Calculated properties

At the r²SCAN on HSE06 geometries level, Y on Hf's site next to interstitial H in HfZrO4 (space group Pc) (polar orthorhombic phase, Hf and Zr in alternate (001) planes, charge -1, spin 1/2, about C1 symmetry, nucleus: H with 1 O at 1.02 Å, 1 Y at 2.41 Å, 1 Hf at 2.42 Å and 1 Zr at 2.57 Å, part of the defect, 2.57 Å from the atom with the most spin) (remark: this charge is never the stable one) shows a ¹H isotropic hyperfine coupling constant of 42.1 MHz, a ¹H dipolar hyperfine coupling T (A∥ = a_iso + 2T) of 20.0 MHz and an atomic spin population (Voronoi partitioning) of 0.226 electrons.
According to PBEsol on HSE06 geometries, the complex formed by a hydrogen interstitial defect and silicon on the boron site in BN (space group F4̄3m) (charge +1, spin 1/2, about C3v symmetry, nucleus: H with 3 B at 1.60 Å, 1 Si at 1.63 Å and 3 N at 1.79 Å, part of the defect and with the most spin) (remark: this charge is never the stable one) has a ¹H isotropic hyperfine coupling constant of 1076 MHz, a ¹H dipolar hyperfine coupling T (A∥ = a_iso + 2T) of 10.2 MHz and an atomic spin population (Voronoi partitioning) of 0.427 electrons.